[MACE-MPA-0 (machine-learned potential)] Ba-Al compound Ba2Al [P-62m]: mean atomic volume = 43.1 Å³/atom
[HSE06] RbInPo [Cmcm], (110) facet, thickness t = 8.9 Å: IP = 4.31 eV
[PBEsol+SOC] lanthanum zinc vanadium oxide (La2ZnVO6) [R-3], (11-20) facet, thickness t = 5.6 Å: net magnetization = 0.10 μB per atom
[HISS] Sc-Pt-Zn compound Sc2Pt9Zn [P4/mmm]: DOS within ~0.4 eV of EF = 0.516 states/eV per atom
[vdW-DF2] In5Ga2As2Sb5 [R3m], neutral antimony vacancy (V(Sb)) (site 3 of 5), supercell of 42 atoms: DOS within ~0.4 eV of EF = 0.132 states/eV per atom
[rVV10] LuSbI6 [C2], selenium on the iodine site (Se(I)) (site 3 of 3), 1 in every 24 substituted: substitutional energy = 1.77 eV
[SevenNet-l3i5 (machine-learned potential)] La3Si2N3O4 [I-4m2], neutral nitrogen self-interstitial (N(i)), 60-site supercell, all Δμ = 0 relative to the elemental phases: E_form = 1.03 eV
[SOGGA] lithium manganese antimonide (LiMnSb) [P4/nmm], selenium on the antimony site (Se(Sb)), 1 in every 8 substituted (remark: doubtful: it includes the strain energy of another functional's geometry): substitutional energy = -0.80 eV